crystal, symmetry, case, functional, remark, isotropic ²⁹Si hyperfine parameter A_iso [MHz], anisotropic HF interaction constant b for ²⁹Si (defined by A∥ = a + 2b) [MHz]
diamond cubic silicon, Fd-3m, "point defect Zn_Si, charge -1, spin 1/2, about Cs symmetry, nucleus: Si with 4 Si at 2.36 to 2.37 Å, 3.81 Å from the atom with the most spin, mean of 2 alike", DD-PBE0 on HSE06 geometries, the isotropic part lacks core polarization, -14.2, -4.63